compound	symmetry	system	functional	remark	result
amorphous form of Ga₂O₃	-	O atom (bonded to 3 Ga; 2.55 Å from the defect) at an O vacancy holding one H (charge -1; as H on metal; the missing O was bonded to 3 Ga; nearest metals Ga at 1.6 Å, Ga at 1.6 Å, Ga at 2.1 Å, Ga at 3.3 Å and Ga at 3.4 Å)	LAK on r2SCAN geometries	such values missed their lab check; a learned potential made the glass; metals trap two of the electrons, and in HSE06 such forms are almost never as stable as charge +1; the sign means little, as η is near 1	¹⁷O quadrupolar coupling constant C_Q -4.96 MHz
clean Cu(111)	-	reaction C4H10O3P* → C4H9* + HO3P* at a full inhibitor layer of butylphosphonic acid (bound by BuPO3H2 → PC4H10O3* + ½ H2; 5.4 per nm²), A = 1.48 nm² per cell	transition-state theory on r2SCAN+rVV10	this method missed its lab check on layers' densities and losses; a higher saddle may lie on the way; a surface atom is also pulled from its site; faster ways of decomposing weren't searched; other bonds change too; the product can fall back, so it assumes a further step that takes 1 s; the products may lie far above their lowest places; with estimated vibrations	log10 of the net turnover frequency in s⁻¹ at 150 °C, neglecting competing reactions -32.6; log10 of the net turnover frequency in s⁻¹ at 250 °C, neglecting competing reactions -26.3; log10 of the net turnover frequency in s⁻¹ at 350 °C, neglecting competing reactions -22.1; log10 of the net turnover frequency in s⁻¹ at 450 °C, neglecting competing reactions -19.1
amorphous InGaZnO4 of low density (4.75 g/cm³)	-	O atom (bonded to 2 In, 1 Ga and 1 Zn at 1.87 to 2.46 Å), defect-free, quenched sample 3	r2SCAN meta-GGA	such values missed their lab check; a learned potential made the glass	¹⁷O quadrupolar coupling constant C_Q 3.99 MHz; EFG tensor asymmetry 0.37
gaseous AuMe	-	name: methylgold	ωB97M-V//ωB97X-D3(BJ)	not checked against measurements	vertical ionisation energy (VIE) 9.27 eV; adiabatic IP 9.20 eV; E(neutral) − E(anion) with both at the neutral equilibrium geometry 0.47 eV; adiabatic EA 0.57 eV; anion VDE 0.63 eV
a free-standing (101) film of 7 cation layers cut from monoclinic (P21/c) ZrO2	-	bare	HSE06 on r2SCAN+rVV10 geometries	not checked against measurements	surface formation energy (mean of both faces) 1.57 J m⁻²; E − E(bulk monoclinic P21/c) 582.3 meV per cation; magnitude of the vacuum-level offset between the two faces 0.00 eV
aqueous conversion of [Fe(C2H8N2)(OH)(H2O)3]²⁺ (octahedral, sextet, ligand bound by 2 amine N) to [Fe(C2H9N2)(OH)2(H2O)3]²⁺ (octahedral, sextet, ligand bound by 1 amine N, protonated at amine N)	-	balanced by liquid water; ligand, in any protonation state: ethylenediamine	LC-ωPBE-D3(BJ)/SMD//B3LYP-D4 with no outer waters	not checked against measurements	ΔG°(25 °C) 24.7 kJ/mol
SiO2 on 4H-SiC(1-100)	-	C atom (bonded to 3 Si at 1.79 Å; 0.0 Å from the defect's centre; 1.2 Å into the 4H-SiC from the interface) at a C dangling bond (backed by three Si) (charge -1; 1.2 Å into the 4H-SiC from the interface) in a stack	HSE06 ΔSCF	atoms' shifts narrowly missed their lab check; one small model of the interface	C 1s BE shift (reference: mean peak position inside defect-free 4H-SiC) -2.17 eV
gas-phase dissociative ionization e⁻ + GaH(OEt) → Ga(OEt)⁺ + H + 2 e⁻	-	-	r2SCAN-D4//ωB97X-D3(BJ)	not checked against measurements	Eth (thermochemical, 0 K) 9.99 eV
(0001)-oriented LaF₃ surface	-	ligand transfer F* + TiCl4 → Cl* + TiFCl3, which hands Cl to a top La atom (originally bonded to 9 F), surface area of 1.33 nm² per cell	ωB97M-V//r2SCAN+rVV10	not checked against measurements; other bonds change too	overall reaction energy, separated reactants to separated products -0.46 eV; energy of the adsorbed products relative to the separated reactants, before desorption -1.75 eV; E_des(product) 1.29 eV
a Si dangling bond (backed by three N) near the interface of Si3N4 on the polar faces of Al0.25Ga0.75N	-	1.0 Å into the amorphous Si3N4 from interface 2, the N face, (000-1), of Al0.25Ga0.75N against Si3N4, total charge +1, reaction: Si-H + H on an anion → bare Si + H2	HISS + transition-state theory with a kT/h prefactor	one path at one site in one model; the bonds that change differ from those named; not checked against measurements	lg(kf/s⁻¹), ZPE-corrected, at 125 °C -10.5; lg(kf/s⁻¹), ZPE-corrected, at 400 °C -0.7
4H-silicon carbide	-	complex formed by a titanium-for-silicon substitution and a vacancy on the silicon sublattice, 4H polytype, charge -3, spin 1/2, on the hexagonal site of Si and the quasi-cubic site of Si, about C1 symmetry, nucleus: C with 4 Si at 1.88 to 1.91 Å, 2.91 Å from the atom with the most spin	HSE06 hybrid DFT	-	principal ¹³C hyperfine coupling constant of smallest magnitude 9.85 MHz; intermediate-magnitude principal value of the ¹³C hyperfine tensor 10.1 MHz; A(¹³C) principal value (largest in magnitude) 25.8 MHz; core spin-polarisation contribution to the ¹³C Fermi contact term -5.52 MHz
alpha-Al2O3	R-3c	Co on Al's site, in its lowest form at each charge	r2SCAN meta-GGA	not checked against measurements	trace of the relaxation volume tensor for q = +1, EF at the VBM 0.3 Å³; relaxation volume ΔV_rel of the +1 charge state, Fermi energy at the conduction band edge 8.2 Å³
amorphous HfO₂ with 6.7 OH per 100 Å² of surface	-	MoCl5 adsorbed on a full inhibitor layer of butanethiol (bound by BuSH + OH* → C4H9S* + H2O; 3.3 per nm²), A = 1.19 nm² per cell	r2SCAN+rVV10	not checked against measurements; includes a rearrangement of the surface; one patch of a glass that a learned potential made	molecular adsorption energy, E(surface + molecule) − E(surface) − E(molecule) -1.63 eV
pyridine adsorbed on Ir(111), with a quarter layer of O in fcc hollows (2×2)	-	coverage 0.98 per nm², reacted: split into C5H4N (on Ir and O) and H (on Ir), 1 C-H bond opened	r2SCAN+rVV10	not checked against measurements; other products may be lower	reactive chemisorption energy, gas-phase reference (negative = exothermic) -2.43 eV
interstitial oxygen in amorphous indium zinc oxide (In:Zn = 5:1)	-	at a site where it rests at charge 0 as a peroxide ion, with O bonded to Zn at 2.05 Å, In at 2.30 Å, In at 2.37 Å, and O bonded to In at 2.12 Å, In at 2.23 Å, In at 2.39 Å	HISS	a learned potential made the glass; not checked against measurements, and a related check on crystals missed; one site in one model	charge-state transition level (0/2-) under the CBM 1.07 eV; charge-state transition level (0/2-) referenced to the VBM 1.74 eV
SiBr₃CH₃(ads) → SiBr₂CH₃(ads) + Br(ads) on the W(110) surface	-	-	optB88-vdW//rev-vdW-DF2	not checked against measurements	ΔE of reaction with adsorbates at infinite separation -2.57 eV
α-cristobalite SiO2(101) with 4.9 single silanols per nm²	-	reaction O-SiH3* + NH2 → O-SiH2* + NH3 (hydrogen abstraction by a radical; following O-H* + SiH3(NiPr2) → O-SiH3* + HNiPr2; the grafted Si is bonded to one O of the surface), 1.63 nm² cell	RPBE//r2SCAN+rVV10	not checked against measurements; depends by tenths of an eV on whether the radical is hydrogen-bonded; depends on whether the radical takes a hydrogen bond	intrinsic activation energy (adsorbed state to transition state) 0.12 eV; ΔETS (vs. separated reactants) -0.09 eV; Ea,rev (from adsorbed products) 1.01 eV; effective barrier with desorption included (largest climb from any state to a later one along the reaction path) 0.24 eV
pair of neutral Cs and Au atoms in vacuum	-	CM-frame energies, classical scattering off the repulsive wall of the lowest electronic state found	scalar-relativistic PBE0	not checked against measurements	momentum transfer cross-section σmt at a collision energy of 100 eV 5.89 Å²; momentum transfer cross-section σmt at a collision energy of 300 eV 3.92 Å²; momentum transfer cross-section σmt at a collision energy of 1000 eV 2.30 Å²; momentum transfer cross-section σmt at a collision energy of 3000 eV 1.29 Å²
the reaction Ta((CH3)3CN)(N(CH3)2)* → Ta((CH3)3CN)* + N(CH3)2* on Al-terminated Al3Ta(110)	-	-	harmonic transition-state theory on RPBE//rev-vdW-DF2	an earlier saddle may be higher	log₁₀ of the forward rate constant kf (s⁻¹) at 200 °C 1.2; log₁₀ of the forward rate constant kf (s⁻¹) at 300 °C 3.2; log₁₀ of the forward rate constant kf (s⁻¹) at 400 °C 4.7; log10 of the site-normalized backward rate constant in s⁻¹ at unit coverages, 300 °C 8.4
gas-phase reaction TeH(vinyl) → Te + C2H4	-	-	ωB97M(2)//PBE0-D3(BJ)	not checked against measurements; the products need a change of spin	ΔH‡ (298 K), one step 132.7 kJ/mol
D022 NbPd3	I4/mmm	r2SCAN structure	r2SCAN+SOC + Boltzmann transport with a constant mean free path	the same calculation in r2SCAN missed its lab check	apparent charge-carrier density from the modulus of the mean Hall constant at 295 K 15.1 ×10²² cm⁻³; 295 K Hall mobility per nm of MFP 0.306 cm2/V·s
bare Mo(110)	-	2,2,6,6-tetramethyl-3,5-heptanedione (enol) adsorbed, 1.54 nm² cell, gas at 10 Pa	transition-state theory on optB88-vdW//r2SCAN+rVV10	not checked against measurements	log10 of the equilibrium fractional coverage of the molecular (non-dissociated) precursor state at 250 °C, ignoring its reactions 0.0
the gas-phase reaction AlH2(vinyl) → AlH3 + C2H2	-	-	PBE0-D3(BJ)	not checked against measurements; the saddle lies below the separated products	ΔH‡ (298 K), one step 181.7 kJ/mol; molar entropy of activation for one step at 298 K and 1 bar -8 J/(mol K)
clean Co(0001)	-	ordered monolayer of the amine C6H7N (R-NH2 → RNH2*, R = phenyl), molecular coverage 3.17 nm⁻², 1 per periodic cell	rev-vdW-DF2	not checked against measurements	ΔE_rxn per molecule (vs uncoated surface + gas, negative if favourable) -1.10 eV; SAM formation energy per area vs the unfunctionalized surface and gas-phase precursor (favorable when negative) -3.5 eV/nm²; work function of the unfunctionalized surface 5.23 eV